When CuPdF4 (Pnc2) is calculated with r2SCAN+U, the Bader partial charge averaged over Cu sites is 1.47 e, the Bader partial charge averaged over Pd sites is 1.34 e and the Bader partial charge averaged over F sites is -0.70 e.